Simulation summary

Formula & Symmetry & Functional & Linear dichroism in Cl K-edge XAS [Mb] & BSE depth of the lowest-energy Cl K-edge XAS peak below the CBM [eV] \\
\hline
Be$_{2}$ClF$_{7}$ & Ama2, No. 40 & BSE on r2SCAN & 2.09 & 7.1 \\